Simulation summary

- orthorhombic Pd2PtCo5 (space group Cmmm, No. 65): r2SCAN electronic density of states near the Fermi level (within about 0.2 eV) 0.665 states/eV per atom, electron spin polarization in an energy window around E_F -62.02 %, largest atomic spin magnetic moment 2.118 μB
- monoclinic Hf2Ta3Bi4 (space group Cm, No. 8), lattice fixed to that of Hf2Ta3Sb4: WC electronic density of states near the Fermi level (within about 0.2 eV) 0.592 states/eV per atom
- rhombohedral AuGaSeTe (space group R3m, No. 160): HSE06+D3(BJ) (remark: doubtful: it relaxed to a cell whose proportions differ from the given one's by over 8%) electronic density of states near the Fermi level (within about 0.2 eV) 0.443 states/eV per atom
- monoclinic VHg (space group P21/m, No. 11), lattice fixed to that of VAu: r2SCAN (remark: doubtful) electronic density of states near the Fermi level (within about 0.2 eV) 0.631 states/eV per atom, average v_F 4.077 10⁵ m/s
- hexagonal CaPdSb (space group P63/mmc, No. 194), lattice fixed to that of SrPdSb: PBEsol electronic density of states near the Fermi level (within about 0.2 eV) 0.826 states/eV per atom
- hexagonal SrAg4Zn (space group P-6m2, No. 187), +3% (0001) biaxial strain, out-of-plane dimension fixed: WC electronic density of states near the Fermi level (within about 0.2 eV) 0.443 states/eV per atom
- tetragonal AgCuBi (space group I4/mmm, No. 139): WC electronic density of states near the Fermi level (within about 0.2 eV) 0.443 states/eV per atom
- NbW2S2Se4 (space group P3m1): rev-vdW-DF2 electronic density of states near the Fermi level (within about 0.2 eV) 0.382 states/eV per atom
- cubic K2ZrTaO6 (space group Fm-3m, No. 225): TM electronic density of states near the Fermi level (within about 0.2 eV) 0.520 states/eV per atom
- tetragonal ordered Hf0.5Ti2.5Sn2 (space group P4/m, No. 83): PBEsol electronic density of states near the Fermi level (within about 0.2 eV) 0.895 states/eV per atom
- tetragonal V5Ru3 (space group P4/mmm, No. 123), +1.5% isotropic strain within the (001) plane: vdW-DF3-opt2 electronic density of states near the Fermi level (within about 0.2 eV) 1.144 states/eV per atom
- rhombohedral BaMgAgGa (space group R3m, No. 160): WC electronic density of states near the Fermi level (within about 0.2 eV) 0.649 states/eV per atom, average v_F 3.532 10⁵ m/s
- cubic Ru6PtPd (space group Fm-3m, No. 225), lattice fixed to that of Fe6PtPd: HSE06 electronic density of states near the Fermi level (within about 0.2 eV) 0.692 states/eV per atom
- WAl5 (space group R32), -2% biaxial strain in the (10-10) plane: OFR2 electronic density of states near the Fermi level (within about 0.2 eV) 0.249 states/eV per atom, E_strain 12.05 meV per atom, ⟨σ_∥⟩ (tension positive) -6.270 GPa
- GdPt3Ge (space group P4mm): OFR2 electronic density of states near the Fermi level (within about 0.2 eV) 0.437 states/eV per atom, electron spin polarization in an energy window around E_F -6.20 %, largest atomic spin magnetic moment 6.655 μB
- orthorhombic AgAu2Pb (space group Cmc21, No. 36): HISS+SOC (remark: doubtful) electronic density of states near the Fermi level (within about 0.2 eV) 0.255 states/eV per atom
- tetragonal Fe5CoNi2 (space group I4/mmm, No. 139): r2SCAN electronic density of states near the Fermi level (within about 0.2 eV) 0.539 states/eV per atom, electron spin polarization in an energy window around E_F -52.38 %, largest atomic spin magnetic moment 2.833 μB
- tetragonal AgAl2S4 (space group P-42m, No. 111), +1.5% (001) biaxial strain, out-of-plane dimension fixed: r²SCAN+D3(BJ)-ATM electronic density of states near the Fermi level (within about 0.2 eV) 0.651 states/eV per atom, E_strain 3.780 meV per atom, ⟨σ_∥⟩ (tension positive) 1.710 GPa
- tetragonal RuFe2ZnC (space group P4/mmm, No. 123): TM electronic density of states near the Fermi level (within about 0.2 eV) 0.591 states/eV per atom, electron spin polarization in an energy window around E_F -64.36 %, largest atomic spin magnetic moment 1.972 μB
- TaW5 (space group C2/m): HSE12s electronic density of states near the Fermi level (within about 0.2 eV) 0.268 states/eV per atom
- Mn4Pt2CuAg (space group C222), +3% biaxial strain in the (001) plane: AM05 electronic density of states near the Fermi level (within about 0.2 eV) 0.427 states/eV per atom, electron spin polarization in an energy window around E_F -2.34 %, largest atomic spin magnetic moment 3.528 μB
- hexagonal BaMoSe3 (space group P63/mmc, No. 194), at a pressure of 3 GPa: r2SCAN electronic density of states near the Fermi level (within about 0.2 eV) 0.385 states/eV per atom, electron spin polarization in an energy window around E_F 65.23 %, largest atomic spin magnetic moment 1.345 μB
- NiSn8 (space group P-62m): HSE06 electronic density of states near the Fermi level (within about 0.2 eV) 0.369 states/eV per atom
- tetragonal Ba2IrO4 (space group I4/mmm, No. 139): rev-vdW-DF2 electronic density of states near the Fermi level (within about 0.2 eV) 0.550 states/eV per atom
- cubic vanadium monosulfide (space group Fm-3m, No. 225): optPBE-vdW (remark: not the ground state) electronic density of states near the Fermi level (within about 0.2 eV) 1.642 states/eV per atom, average v_F 1.395 10⁵ m/s, electron spin polarization in an energy window around E_F 87.76 %, largest atomic spin magnetic moment 2.504 μB
- Y3PbC (space group Pm-3m), -0.8% biaxial strain in the (110) plane: LDA electronic density of states near the Fermi level (within about 0.2 eV) 0.465 states/eV per atom
- tetragonal Os4Au5 (space group I4/mmm, No. 139): LDA (VWN) electronic density of states near the Fermi level (within about 0.2 eV) 0.834 states/eV per atom
- NbMo (space group Pm-3m): HSE06 electronic density of states near the Fermi level (within about 0.2 eV) 0.504 states/eV per atom, average v_F 9.505 10⁵ m/s, Voigt–Reuss–Hill shear modulus 63.63 GPa, Young's modulus (Voigt–Reuss–Hill average) 175.1 GPa, C11 408.4 GPa, C12 147.8 GPa
- NTe (space group Cmcm): rev-vdW-DF2 electronic density of states near the Fermi level (within about 0.2 eV) 0.246 states/eV per atom, average v_F 7.342 10⁵ m/s
- γ′-TaCo3, uniaxial strain ε = -1.5% along [111]: vdW-DF2 electronic density of states near the Fermi level (within about 0.2 eV) 0.905 states/eV per atom, average v_F 2.679 10⁵ m/s
- SnCd2S2Se (space group I4mm): r2SCAN electronic density of states near the Fermi level (within about 0.2 eV) 0.116 states/eV per atom
- tetragonal Sc2PtAl4Pb2 (space group I4/mmm, No. 139), lattice fixed to that of Sc2PtAl4Ge2: OFR2 electronic density of states near the Fermi level (within about 0.2 eV) 0.312 states/eV per atom